First-principles data

Task: estimate the rev-vdW-DF2 result for Al(C2H5)Cl2* → Al(C2H5)Cl* + Cl*, Al/Cu-terminated η2-CuAl(001), axes b < c < a.
Answer: Al-Cl distance in the transition state (breaking bond) 3.43 Å, magnitude of the transition state's imaginary frequency (rigid slab) 78 cm-1, net Bader charge on the adsorbate in the transition state -1.33 e and zero-point correction to the forward barrier -0.02 eV

Task: estimate the optB88-vdW//rev-vdW-DF2 result for Ir(hfac)(CO)2 adsorbed on Ir(111) precovered with 6.2 CH3 per nm² (1.61 nm² cell, hfac: hexafluoroacetylacetonate) (remark: the same calculation in rev-vdW-DF2 missed its lab check on clean surfaces).
Answer: adsorption energy (negative if bound) -1.80 eV and change in adsorption energy from the clean surface (positive if weaker) 1.04 eV

Task: estimate the DD-r2SCAN result for substitutional gallium next to substitutional gold in diamond cubic Si (space group Fd-3m, cubic) (lowest-energy configuration for each charge state).
Answer: lowest principal value of the elastic dipole (positive if it expands the crystal) (charge +1, Fermi level at the valence band top) 0.0 eV, middle principal value of the elastic dipole (positive if it expands the crystal) (charge +1, Fermi level at the valence band top) 1.9 eV and highest principal value of the elastic dipole (positive if it expands the crystal) (charge +1, Fermi level at the valence band top) 9.8 eV

Task: estimate the r2SCAN+rVV10//rev-vdW-DF2 result for the reaction Mo((CH3)3CN)2Cl2* + Al* → Mo((CH3)3CN)2Cl* + AlCl* on Mo(110) precovered with 14.3 Al per nm² (A = 1.75 nm²) (remark: the same calculation in rev-vdW-DF2 missed its lab check on clean surfaces' barriers; an adsorbed state may be short-lived; it may split as it lands).
Answer: activation barrier from the separately adsorbed reactants 0.60 eV

Q: What does DD-PBE0 on HSE06 geometries give for hydrogen in an interstitial position next to a lanthanum-for-hafnium substitution in hafnon (HfSiO4) (charge -1, spin 1/2, about C1 symmetry, nucleus: La with 8 O at 2.31 to 2.50 Å and 1 H at 2.62 Å, part of the defect, 2.62 Å from the atom with the most spin) (remark: this charge is never the stable one)?
A: The net spin on the atom (in its Voronoi cell) is -0.003 electrons.

Q: What does RPBE//rev-vdW-DF2 give for Ni(dmap)2 adsorbed on Al/Ni-terminated NiAl(110) precovered with 7.3 CH3 per nm² (1.64 nm² cell, dmap: 1-dimethylamino-2-propoxide) (remark: the same calculation in rev-vdW-DF2 missed its lab check on clean surfaces)?
A: The adsorption energy (negative if bound) is 0.37 eV.

Task: estimate the r²SCAN result for a gallium vacancy next to an oxygen-for-nitrogen substitution in wurtzite GaN (total spin moment of 1 μB in the -1 charge state and 0 μB in the -2 charge state) (remark: such energies were too low in their lab check).
Answer: vertical emission energy if radiative (electron capture at charge -1) 0.50 eV, vertical photoionization energy (electron release from charge -2) 1.34 eV, vertical emission energy if radiative (hole capture at charge -2) 1.03 eV and vertical photoionization energy (hole release from charge -1) 1.87 eV

Task: estimate the rev-vdW-DF2 on r2SCAN+rVV10 geometries result for the reaction Sr-O + H2 → Sr-H + H-O of one molecule with one Sr-O bond in amorphous SrTiO3 network (attack at Sr in 7-fold O coordination, breaking a typical 2.59 Å bond to O, which has 1 Ti and 3 Sr nearest neighbors and bond angles of 89°, 97° and 110° with that bond) (remark: barely checked against measurements; a learned potential made the glass; other bonds change too; probably about 0.2 eV too low, to judge by coupled cluster on molecules; the search is unsure in glasses with a metal; reducing the cations instead may be far more favourable; the attacked bond doesn't fully break).
Answer: transition-state energy (relative to the free gas and the empty glass) 1.42 eV and activation barrier (from the molecule's lowest state beside the bond) 0.86 eV

Task: estimate the r2SCAN+rVV10 result for the etch step (*C)3CH + Cl(g) → (*C)3C• + HCl(g) (Cl• taking H) on diamond(111) with every top-layer C capped by a single H (cell area 0.88 nm²) (remark: the gas has taken charge in one state, which semilocal DFT tends to put too low; without the halogen atom's spin-orbit coupling).
Answer: zero-point correction to the adsorption energy before reaction 0.01 eV

Q: What does HSE06 give for a germanium-for-lanthanum substitution next to an aluminum-for-lanthanum substitution in A-La2O3 (charge 0, spin 1/2, about C1 symmetry, nucleus: O with 1 Ge at 1.83 Å, 1 Al at 1.86 Å and 2 La at 2.63 to 2.64 Å, 1.83 Å from the atom with the most spin) (remark: this charge is never the stable one)?
A: The isotropic ¹⁷O hyperfine coupling a is -60.6 MHz, the axial ¹⁷O hyperfine coupling b (A∥ = a + 2b) is -12.9 MHz, the quadrupole coupling eQVzz/h of ¹⁷O is -4.97 MHz, the field-gradient asymmetry η is 0.38, the net spin on the atom (in its Voronoi cell) is 0.077 electrons and the net s spin on the atom (in its PAW sphere) is 0.007 electrons.

Q: What does PBEsol ΔSCF on r2SCAN+rVV10 geometries give for an N atom (in C8H25N4Sn; bonded to 2 C and Sn; one of 2 alike) of reacted Sn(NMe2)4 (turned into C8H25N4Sn (with H from the slab, on Hf and N)) on HfO2(001) (monoclinic, aminated, 3.8 bridging NH2 + 3.8 bridging OH per nm²) (adsorbed at an areal density of 0.95/nm²) (remark: not checked against measurements; the surface is metastable, as it has a lower form; other products may be lower)?
A: The core-level N 1s binding-energy shift (relative to N bonded to 2 C and Sn in gaseous Sn(NMe2)4) is -1.35 eV.

Task: estimate the transition-state theory with Eckart tunneling on PBE0-D3(BJ)//ωB97X-D3(BJ) result for the gas-phase protolysis Rh(hfac)(CO)2 + (CH3)2NNH2 → Rh(CH3N(CH3)NH)(CO)2 + Hhfac (Hhfac: hexafluoroacetylacetone (enol), hfac: hexafluoroacetylacetonate) (remark: the same calculation in ωB97M-V missed its lab check on rates; a lower saddle may exist; one step's saddle wasn't found in DFT).
Answer: log10 of the rate constant in cm³ molecule⁻¹ s⁻¹ (100 °C, high-pressure limit) -22.2, log10 of the rate constant in cm³ molecule⁻¹ s⁻¹ (200 °C, high-pressure limit) -20.8, log10 of the rate constant in cm³ molecule⁻¹ s⁻¹ (300 °C, high-pressure limit) -19.9 and log10 of the rate constant in cm³ molecule⁻¹ s⁻¹ (400 °C, high-pressure limit) -19.3

Task: estimate the r2SCAN+rVV10 result for a surface Ge atom (bonded to 3 Ge, and to In of the adsorbate; 0.1 Å above the adsorbate-free surface's top heavy atom) beside the adsorbed product of the step Ge-H* + InMe3 → Ge-InMe2* + CH4 on Ge(100)-(2×1) with the dangling bond of every dimer atom saturated by one H (adsorbed at an areal density of 0.78/nm²) (remark: the product may have lower forms).
Answer: shortest bond length Ge-Ge 2.46 Å, longest bond length Ge-Ge 2.52 Å and bond length Ge-In (to the adsorbate) 2.64 Å

Q: What does r2SCAN+rVV10 give for one Xe atom in a-Si:H (10% H, H12Si108 cell) (most stable location in one simulation box, center-to-nearest-atom distance in undisturbed glass: 2.55 Å, shortest contact: Xe···H 2.72 Å) (remark: not checked against measurements; a learned potential made the glass)?
A: The solution energy (from the free gas, negative if bound) is -0.20 eV and the zero-point correction to the solution energy is 0.01 eV.

Task: estimate the DD-PBE0 on HSE06 geometries result for Sc on Si's site in 3C-SiC (space group F-43m) (3C polytype, charge 0, spin 1/2, about C3v symmetry, nucleus: Si with 4 C at 1.88 to 1.89 Å, 3.57 Å from the atom with the most spin, mean of 3 alike).
Answer: net spin on the atom (in its Voronoi cell) 0.000 electrons

Q: What does PBEsol ΔSCF on HSE06 geometries give for an O atom (bonded to 1 Al at 1.76 Å, 1 Ga at 1.85 Å and 1 Mg at 1.99 Å; bonded to the added Mg; 0.5 Å into the amorphous Al2O3 from the interface) at a Ga dangling bond (backed by two As and one O) with Mg in place of the Ga (charge 0; at the interface) in a stack of overlayer of Al2O3 on (001)-oriented GaAs terminated by gallium atoms (remark: atoms' shifts narrowly missed their lab check; one small model of the interface; includes a wider rearrangement of the stack; atoms move off their sites; the defect has rebonded away from its first site)?
A: The core-level O 1s binding-energy shift (relative to the mean line inside the amorphous Al2O3 without the defect) is -1.66 eV, the initial-state part of the O 1s shift (relative to the mean line inside the amorphous Al2O3 without the defect) is -0.77 eV and the final-state (screening) part of the O 1s shift (relative to the mean line inside the amorphous Al2O3 without the defect) is -0.89 eV.